r2SCAN+rVV10 gives orthorhombic Ba3SeS2 (space group Immm) a calculated direct gap Eg^dir of 2.52 eV. hybrid DFT (HSE06) gives monoclinic BaAs2O6 (space group C2/c) a calculated direct gap Eg^dir of 5.00 eV and a calculated band gap with SOC of 5.00 eV. hybrid DFT (HSE06) predicts that Ga2GeO5 (space group Cmcm) has a calculated direct gap Eg^dir of 4.76 eV and a calculated band gap with SOC of 4.55 eV. hybrid DFT (HSE06) gives monoclinic Na2MnS3 (sodium manganese sulfide) (space group C2/m) a calculated direct gap Eg^dir of 1.60 eV. hybrid DFT (HSE06) predicts that monoclinic RbLiTiSe3 (rubidium lithium titanium selenide) (space group C2/c) has a calculated direct gap Eg^dir of 1.58 eV and a calculated band gap with SOC of 1.58 eV. r2SCAN+U+rVV10 predicts that triclinic MnPO3F·2H2O (space group P-1) has a calculated direct gap Eg^dir of 4.20 eV. hybrid DFT (HSE06) gives cubic Ra2PuTiO6 (radium plutonium titanium oxide) (space group Fm-3m) a calculated direct gap Eg^dir of 3.45 eV. hybrid DFT (HSE06) predicts that rhombohedral CsNaAl2Cl8 (cesium sodium aluminum chloride) (space group R-3) has a calculated direct gap Eg^dir of 7.01 eV and a calculated band gap with SOC of 6.98 eV.